Simulation summary

When SbTaS4 in Cm (at 1.5 GPa) is calculated with LDA, the V/N is 20 Å³/atom.

When Ba2ZrTiO6 in Amm2 (-1.5% biaxial strain in the (001) plane) is calculated with PBEsol, the V/N is 14 Å³/atom.